Calculated properties

Compound & Space group & System & Theory & Remark & Result \\
\hline
Ca$_2$Pt$_2$Cd & #71 & - & PET-OMAD-S (machine-learned potential) & - & average volume per atom 22 Å³/atom \\
TiRu & #129 & - & vdW-DF3-opt2 & - & DOS within ~0.4 eV of E$_F$ 0.870 states/eV per atom \\
HfAuGeSi & #129 & - & PET-MAD-S 1.6 (machine-learned potential) & - & formation energy -0.3 eV atom⁻¹ \\
Mn$_2$CoGa & #216 & - & RPA@PBEsol & doubtful: it includes the strain energy of another functional's geometry & formation energy -0.2 eV atom⁻¹ \\
Cr$_6$SnGe & #187 & 1/1 SL & PET-OMat-S (machine-learned potential) & - & formation energy 0.2 eV atom⁻¹ \\
Sc$_2$SnS & #166 & - & RPA@r2SCAN & doubtful: it includes the strain energy of another functional's geometry & formation energy -1.3 eV atom⁻¹ \\
Zr$_4$Mn$_3$Rh & #123 & - & DFT (PBEsol) & - & magnetic moment per atom 0.2 μB per atom \\
TiTaNbCo & #216 & - & DFT (PBEsol) & - & DOS within ~0.4 eV of E$_F$ 0.967 states/eV per atom \\
MnAsTe2 & P-3m1 & 3 + 3 superlattice & DFT (r2SCAN) & doubtful: it includes the strain energy of another functional's geometry & formation energy -0.1 eV atom⁻¹ \\
ZrTiPt2Si4 & C2/m & 2 + 2 superlattice & SevenNet-0 (machine-learned potential) & doubtful: it relaxed to a cell whose proportions differ from the given one's by over 8% & bulk modulus K 147 GPa \\
WIr$_2$Ga & #123 & - & DFT (r2SCAN) & - & average volume per atom 14 Å³/atom \\
Ca$_2$PtRhSi$_2$ & #11 & 2/2 SL & DFT (r2SCAN) & - & average volume per atom 20 Å³/atom \\